DFT results

amorphous ternary oxide containing indium and gallium in a mole ratio of 2 to 1, H atom (of a hydroxyl; nearest O at 0.973 and 2.25 Å; its O has Ga at 1.91 Å (which has 5 O), In at 2.32 Å (6 O)) at interstitial H (charge +1; as a hydroxyl; nearest metals Ga at 2.4 Å, In at 2.7 Å, Ga at 2.8 Å, Ga at 3.0 Å and In at 3.2 Å) | HSE06 on r²SCAN geometries (remark: such values missed their lab check, which had only other elements; a learned potential made the glass) | quadrupole coupling C_Q of ²H: 0.276 MHz | field-gradient asymmetry η: 0.09
low-density amorphous structure of InGaZnO4 at 5.24 grams per cubic centimetre, H atom (of a hydroxyl; nearest O at 0.975 and 2.17 Å; its O has Zn at 2.11 Å (which has 4 O), In at 2.28 Å (6 O), In at 2.37 Å (6 O)) at interstitial H (charge +1; as a hydroxyl; nearest metals Zn at 2.5 Å, Zn at 2.5 Å, In at 2.8 Å, In at 2.8 Å and Ga at 2.9 Å) | HSE06 on r²SCAN geometries (remark: such values missed their lab check, which had only other elements; a learned potential made the glass; includes a lasting rearrangement of the glass) | quadrupole coupling C_Q of ²H: 0.273 MHz | field-gradient asymmetry η: 0.02
amorphous ternary oxide containing indium and gallium in a mole ratio of 1 to 5, H atom (neighbours Ga at 1.66 Å (which has 5 O), In at 2.29 Å (6 O); nearest O at 2.43 and 2.48 Å) at interstitial H (charge -1; as H on metal; nearest metals Ga at 1.7 Å, In at 2.3 Å, Ga at 2.5 Å, In at 2.8 Å and In at 3.1 Å) | DFT (r2SCAN) (remark: such values missed their lab check, which had only other elements; a learned potential made the glass; usually not the lowest form at this charge) | quadrupole coupling C_Q of ²H: 0.051 MHz | field-gradient asymmetry η: 0.39
amorphous In-Ga-Zn-O (In:Ga:Zn = 2:1:1), H atom (of a hydroxyl; nearest O at 1.018 and 1.49 Å; its O has Ga at 1.84 Å (which has 4 O), In at 2.12 Å (5 O)) at interstitial H (charge -1; as a hydroxyl; nearest metals Ga at 2.4 Å, Zn at 2.5 Å, In at 2.6 Å, Zn at 2.7 Å and Ga at 3.1 Å) | LAK on r²SCAN geometries (remark: such values missed their lab check, which had only other elements; a learned potential made the glass; metals trap two of the electrons, and in HSE06 such forms are almost never as stable as charge +1; includes a lasting rearrangement of the glass) | quadrupole coupling C_Q of ²H: 0.147 MHz | field-gradient asymmetry η: 0.13
amorphous In-Ga-Zn oxide (In:Ga:Zn = 1:1:2), H atom (neighbours Zn at 1.72 Å (which has 3 O), In at 2.06 Å (4 O), In at 2.28 Å (5 O); nearest O at 2.63 and 2.79 Å) at an O vacancy holding two H (charge +2; as one H on metal and a hydroxyl; the missing O was bonded to 3 In and 1 Zn; nearest metals Zn at 1.9 Å, In at 2.0 Å, In at 2.3 Å, In at 2.9 Å and Zn at 3.7 Å) | LAK on r²SCAN geometries (remark: such values missed their lab check, which had only other elements; a learned potential made the glass) | quadrupole coupling C_Q of ²H: -0.034 MHz | field-gradient asymmetry η: 0.82
amorphous In-Ga-Zn-O (In:Ga:Zn = 2:1:3), H atom (neighbours Zn at 1.76 Å (which has 3 O), In at 1.79 Å (4 O); nearest O at 2.65 and 2.90 Å) at an O vacancy holding one H (charge -1; as H on metal; the missing O was bonded to 2 In and 2 Zn; nearest metals Zn at 1.9 Å, In at 1.9 Å, Zn at 2.3 Å, In at 2.6 Å and Zn at 3.7 Å) | DFT (r2SCAN) (remark: such values missed their lab check, which had only other elements; a learned potential made the glass; it may ionize in a larger cell; metals trap two of the electrons, and in HSE06 such forms are almost never as stable as charge +1) | quadrupole coupling C_Q of ²H: 0.064 MHz | field-gradient asymmetry η: 0.27
amorphous In-Ga-Zn oxide (In:Ga:Zn = 4:1:1), H atom (neighbours In at 1.85 Å (which has 5 O), In at 1.97 Å (5 O); nearest O at 2.46 and 2.50 Å) at an O vacancy holding one H (charge -1; as H on metal; the missing O was bonded to 4 In; nearest metals Ga at 1.7 Å, In at 1.7 Å, In at 1.8 Å, In at 3.2 Å and Zn at 3.6 Å) | HSE06 on r²SCAN geometries (remark: such values missed their lab check, which had only other elements; a learned potential made the glass; it may ionize in a larger cell; metals trap two of the electrons, and in HSE06 such forms are almost never as stable as charge +1) | quadrupole coupling C_Q of ²H: 0.063 MHz | field-gradient asymmetry η: 0.06
amorphous ternary oxide containing indium and gallium in a mole ratio of 3 to 1, H atom (neighbours Ga at 1.59 Å (which has 3 O); nearest O at 2.67 and 2.70 Å) at an O vacancy holding one H (charge +1; as H on metal; the missing O was bonded to 3 In and 1 Ga; nearest metals Ga at 1.8 Å, In at 2.3 Å, In at 2.4 Å, In at 2.8 Å and In at 3.7 Å) | LAK on r²SCAN geometries (remark: such values missed their lab check, which had only other elements; a learned potential made the glass) | quadrupole coupling C_Q of ²H: 0.076 MHz | field-gradient asymmetry η: 0.05
amorphous ternary oxide containing indium and zinc in a mole ratio of 1 to 3, H atom (neighbours Zn at 1.55 Å (which has 3 O), Zn at 1.74 Å (3 O); nearest O at 2.37 and 2.41 Å) at an O vacancy holding one H (charge -1; as H on metal; the missing O was bonded to 1 In and 3 Zn; nearest metals Zn at 1.5 Å, Zn at 2.0 Å, Zn at 2.1 Å, In at 2.1 Å and In at 3.5 Å) | HSE06 on r²SCAN geometries (remark: such values missed their lab check, which had only other elements; a learned potential made the glass; it may ionize in a larger cell; metals trap two of the electrons, and in HSE06 such forms are almost never as stable as charge +1) | quadrupole coupling C_Q of ²H: 0.066 MHz | field-gradient asymmetry η: 0.50
amorphous ternary oxide containing indium and gallium in a mole ratio of 1 to 1, H atom (neighbours Ga at 1.62 Å (which has 3 O), Ga at 1.89 Å (4 O); nearest O at 2.50 and 2.69 Å) at an O vacancy holding one H (charge -1; as H on metal; the missing O was bonded to 1 In and 2 Ga; nearest metals Ga at 1.9 Å, Ga at 2.0 Å, In at 2.2 Å, In at 3.1 Å and Ga at 3.2 Å) | DFT (r2SCAN) (remark: such values missed their lab check, which had only other elements; a learned potential made the glass; it may ionize in a larger cell; metals trap two of the electrons, and in HSE06 such forms are almost never as stable as charge +1) | quadrupole coupling C_Q of ²H: 0.082 MHz | field-gradient asymmetry η: 0.11
amorphous In-Ga-Zn oxide (In:Ga:Zn = 10:1:1), H atom (of a hydroxyl; nearest O at 0.982 and 2.13 Å; its O has Zn at 2.12 Å (which has 4 O), In at 2.19 Å (5 O), In at 2.20 Å (6 O)) at interstitial H (charge +1; as a hydroxyl; nearest metals In at 2.5 Å, In at 2.6 Å, Zn at 2.8 Å, In at 3.1 Å and Ga at 3.3 Å) | LAK on r²SCAN geometries (remark: such values missed their lab check, which had only other elements; a learned potential made the glass) | quadrupole coupling C_Q of ²H: 0.248 MHz | field-gradient asymmetry η: 0.04
amorphous In-Ga-Zn-O (In:Ga:Zn = 1:1:4), H atom (of a hydroxyl; nearest O at 0.968 and 2.62 Å; its O has Zn at 2.06 Å (which has 3 O), In at 2.27 Å (6 O), In at 2.34 Å (6 O)) at interstitial H (charge -1; as a hydroxyl; nearest metals Zn at 2.3 Å, In at 2.6 Å, Ga at 2.7 Å, In at 2.8 Å and Ga at 2.8 Å) | LAK on r²SCAN geometries (remark: such values missed their lab check, which had only other elements; a learned potential made the glass; it may ionize in a larger cell; metals trap two of the electrons, and in HSE06 such forms are almost never as stable as charge +1) | quadrupole coupling C_Q of ²H: 0.295 MHz | field-gradient asymmetry η: 0.02
amorphous In-Ga-Zn-O (In:Ga:Zn = 5:1:3), H atom (neighbours Ga at 1.61 Å (which has 4 O), Zn at 1.78 Å (3 O); nearest O at 2.26 and 2.57 Å) at an O vacancy holding one H (charge -1; as H on metal; the missing O was bonded to 1 Ga and 2 Zn; nearest metals In at 1.6 Å, In at 1.8 Å, Zn at 1.9 Å, Zn at 3.5 Å and In at 3.6 Å) | DFT (r2SCAN) (remark: such values missed their lab check, which had only other elements; a learned potential made the glass; it may ionize in a larger cell; metals trap two of the electrons, and in HSE06 such forms are almost never as stable as charge +1) | quadrupole coupling C_Q of ²H: 0.081 MHz | field-gradient asymmetry η: 0.25
amorphous In-Ga-Zn oxide (In:Ga:Zn = 1:3:6), H atom (of a hydroxyl; nearest O at 0.999 and 1.67 Å; its O has Ga at 1.97 Å (which has 4 O), Zn at 2.09 Å (4 O), In at 2.52 Å (4 O)) at interstitial H (charge -1; as a hydroxyl; nearest metals Ga at 2.4 Å, Zn at 2.6 Å, In at 2.7 Å, In at 2.7 Å and Zn at 3.0 Å) | LAK on r²SCAN geometries (remark: such values missed their lab check, which had only other elements; a learned potential made the glass; metals trap two of the electrons, and in HSE06 such forms are almost never as stable as charge +1) | quadrupole coupling C_Q of ²H: 0.193 MHz | field-gradient asymmetry η: 0.04
amorphous In-Ga-Zn-O (In:Ga:Zn = 1:3:2), H atom (of a hydroxyl; nearest O at 0.985 and 1.86 Å; its O has Zn at 1.96 Å (which has 4 O), In at 2.11 Å (6 O)) at an O vacancy holding two H (charge +2; as one H on metal and a hydroxyl; the missing O was bonded to 2 Ga and 1 Zn; nearest metals Ga at 1.7 Å, Zn at 1.9 Å, Ga at 2.5 Å, Ga at 3.1 Å and In at 3.5 Å) | DFT (r2SCAN) (remark: such values missed their lab check, which had only other elements; a learned potential made the glass) | quadrupole coupling C_Q of ²H: 0.234 MHz | field-gradient asymmetry η: 0.06
amorphous ternary oxide containing indium and zinc in a mole ratio of 1 to 1, H atom (of a hydroxyl; nearest O at 1.008 and 1.60 Å; its O has Zn at 2.04 Å (which has 4 O), In at 2.21 Å (6 O), In at 2.25 Å (6 O)) at interstitial H (charge +1; as a hydroxyl; nearest metals In at 2.3 Å, Zn at 2.5 Å, In at 2.6 Å, In at 2.6 Å and In at 2.9 Å) | DFT (r2SCAN) (remark: such values missed their lab check, which had only other elements; a learned potential made the glass) | quadrupole coupling C_Q of ²H: 0.176 MHz | field-gradient asymmetry η: 0.14